Simulation summary

r²SCAN+rVV10 on rescaled r²SCAN geometries run on ruthenium aluminide in Pm3̄m, no. 221, bound Br–vacancy pair, with the vacancy on the Al site,, Br adjacent to 8 Ru and 6 Al (remark: not checked against measurements; the small cell strains the interstitial, raising its energy; the lone vacancy reconstructs, with one Ru atom moved from its own site to a site of Al) finished: Eb of interstitial Br to the vacancy (no ZPE, Eb > 0 for attraction) = 6.73 eV, Br–vacancy binding energy (relative to interstitial Br, positive for attraction, with r2SCAN ZPE correction) = 6.75 eV
DFT (r2SCAN) run on Al₃Ni₂ in P3̄m1, no. 164, unsupported nanowire of diameter 0.42 nm with its axis along [0001], made, modeled as a periodic Al₃Ni₂ cell of 5 atoms (remark: magnetic here, unlike the bulk, perhaps spuriously) finished: average relaxation-induced bond strain with respect to the ideal as-cut geometry = -3.7 %, maximum transverse internuclear separation d_max in the wire = 2.3 Å
ωB97M-V/C-PCM//B3LYP-D4 run on aqueous cleavage of the Si-O bond of Si(OH)2-O in the ring Si(OH)2O(SiH2O)4 (a cluster model of SiO2) by HO2⁻ (keeping its O-O bond), associative pathway, 3 additional explicit waters, etchant concentration 1 mol/L (remark: this method missed its lab check) finished: ΔG‡ at 25 °C (maximum rise in G from the reactants or any prior minimum) = 54.6 kJ/mol, log10 of the reaction rate per bond in 1/s from the Eyring equation at 25 °C with 1 M etchant = 3.2
RPBE//r²SCAN+rVV10 run on SiO₂ (amorphous, free surface OH: 1.4 nm⁻²), etch step (*O)3SiF + HF(g) + NH3(g) → (*O)2SiF2 + *OH + NH3(g) (HF breaking the Si-O back bond, with NH3 as the proton's relay), Si site, starting coordination 1 F (1.58 Å) + 3 O (1.63, 1.63, 1.65 Å), rupture of the 1.65 Å bond, lateral cell area 1.45 nm² (remark: not checked against measurements; one patch of a glass that a learned potential made; one site of one small amorphous model; the surface is metastable, as it has a lower form) finished: coadsorption energy E_coads of both reactant molecules (negative = bound) = -0.60 eV, E_rxn (non-interacting products minus non-interacting reactants) = -1.50 eV, net energy change from separated reactants to separated products at the best site located = -1.53 eV, ΔE (separated reactants → adsorbed products) = -1.83 eV, E_des of the gaseous product = 0.32 eV
HSE06 on r²SCAN geometries run on amorphous gallium-zinc oxide (1:5 Ga:Zn), O atom (bonded to 1 Ga and 3 Zn; 2.78 Å from the defect) (the lower in coupling of 2 such) at an O vacancy holding one H (charge -1; as H on metal; the missing O was bonded to 2 Ga and 1 Zn; nearest metals Ga at 1.6 Å, Zn at 2.0 Å, Ga at 2.9 Å, Zn at 3.0 Å and Zn at 3.3 Å) (remark: such values missed their lab check; a learned potential made the glass; metals trap two of the electrons, and in HSE06 such forms are almost never as stable as charge +1) finished: ¹⁷O QCC (C_Q) = -3.66 MHz
r²SCAN+rVV10 run on (100) face of cubic TaN carrying 5.2 adsorbed oxygen atoms per nm², with no adsorbates beforehand, reaction H2O(g) → O(surface) + H2(g), 0.77 nm^2 surface supercell (remark: not checked against measurements; a rebuilt layer, which a real surface needn't reach; the starting surface has a lower form) finished: mean energy change of the reaction on going from zero to this coverage = -1.89 eV
DFT (r2SCAN) run on platinum dialuminide in Fm3̄m, no. 225, fluorite lattice, [100] tensile loading under constant 4 GPa hydrostatic confinement, all other strains free to relax, stress and strain as increments from the hydrostatic preload finished: true stress at 1% tensile strain = 1.01 GPa, true stress at 2.5% tensile strain = 2.40 GPa, true stress at 5% tensile strain = 4.57 GPa, true stress at 7.5% tensile strain = 6.57 GPa
DD-PBE0 on HSE06 geometries run on 3C-silicon carbide in F4̄3m, no. 216, pair made of a carbon vacancy defect and silicon-site aluminum (Vac(C)–Al(Si)), 3C polytype, charge 0, spin 1/2, about Cs symmetry, nucleus: Si with 3 C at 1.87 to 1.90 Å, with the most spin finished: net spin within the atom's Voronoi cell = 0.340 electrons
harmonic transition-state theory on optB88-vdW//rev-vdW-DF2 run on reaction ScCp2Cl* → ScCp2* + Cl* on Al/Sc-terminated Al3Sc(111) precovered with 10.3 H per nm², cell cross-section 2.03 nm^2 (remark: the same calculation in rev-vdW-DF2 missed its lab check on clean surfaces' barriers; may be too fast, as any rise to the separated fragments isn't counted) finished: log10 k_fwd (s⁻¹) at 200 °C = 6.5, log10 k_fwd (s⁻¹) at 300 °C = 7.5, log10 k_fwd (s⁻¹) at 400 °C = 8.3
ωB97M-V/C-PCM//B3LYP-D4 run on cleavage of the Si–O bond of a Si(OH)₂-O unit in the ring cluster Si(OH)₂O(SiH₂O)₃ (modelling SiO₂) by H₃PO₄ in aqueous solution, 3 additional explicit waters, etchant concentration 1 mol/L, associative mechanism, alternative to the lowest-energy path located (remark: this method missed its lab check) finished: ΔG‡ at 25 °C (maximum rise in G from the reactants or any prior minimum) = 79.7 kJ/mol
r²SCAN with HSE06 band edges run on Al₃YN₄ in Cm, no. 8, yttrium-site scandium (Sc(Y)), ordered phase of the alloy, optimal growth conditions for incorporation, chemical potentials of -3.33 eV (Sc) and -2.89 eV (Y) relative to their elemental references (remark: the host itself is unstable; the chemical potentials are unsure; not checked against measurements) finished: E_form at the VBM (q = 0) = -0.94 eV, defect formation enthalpy with the Fermi energy at midgap = -0.94 eV
r²SCAN+rVV10 run on hydroxylated hexagonal La₂O₃(0001) at a coverage of 10.0 OH per nm², band of the O-H stretch of weakly hydrogen-bonded OH bonded to three La (the higher in wavenumber of 2 such; one mode per cell), supercell cross-section 1.2 nm² (remark: such values missed their lab check in r2SCAN+rVV10; one of several forms of this termination) finished: band position (harmonic approximation) = 3778 cm^-1, harmonic wavenumber with deuterium substituted for hydrogen = 2750 cm^-1
DFT (r2SCAN) run on Nb2N in P-31m, La migration by the vacancy mechanism, on Nb's site, paired with a vacancy of Nb (remark: not checked against measurements) finished: solute–vacancy binding energy (positive = attractive) = 1.17 eV
rev-vdW-DF2 run on AlFI2 adsorbed on Al-terminated NiAl(100) finished: zero-point energy change on adsorption (ΔZPE) = 0.01 eV, q_ads (Bader) = -1.25 e, work function change upon adsorption at one adsorbate per 1.0 nm² = 0.55 eV, upper end of the adsorbate's harmonic vibrational spectrum = 788 cm^-1
ωB97M-V/C-PCM//B3LYP-D4 run on the aqueous cleavage of the Ge-Ge bond of Ge(GeH3)2(OH)-GeH3 (a cluster model of germanium) by water (helped by NH3), 3 further explicit waters, etchant at 1 mol/L, associative path (remark: this method missed its lab check) finished: Gibbs free energy of association of the separated reactants into the reactant complex at 25 °C = 27.3 kJ/mol, G(first intermediate, adduct) − G(separated reactants) at 25 °C = 67.2 kJ/mol, free energy of the second transition state (Ge–Ge bond breaking) with respect to the isolated reactants at 25 °C = 100.6 kJ/mol, Gibbs energy of the 2nd intermediate with respect to the infinitely separated reactants at 25 °C (bond ruptured, new group attached to the centre) = 95.0 kJ/mol, free energy of the H-transfer transition state TS3 relative to the isolated reactants at 25 °C = 119.2 kJ/mol, Gibbs free energy of the product complex relative to the separated reactants at 25 °C = 19.2 kJ/mol
ωB97M-V/SMD//B3LYP-D4 run on 1st TS of Sn-O scission in SnO₂ wet etching (etchant H₃PO₄, water solvent, cluster model Sn(OH)₂F-OSn(OH)₃), 3 further explicit waters, etchant at 1 mol/L, a path on which the metal first binds the new group; at this point: Sn-O forms and H transfer finished: Sn–O(leaving group) Wiberg bond index = 0.40, central Sn atomic charge (IAO) = 2.03 e, IAO charge on the leaving O = -0.85 e, WBI of the forming Sn–O bond = 0.06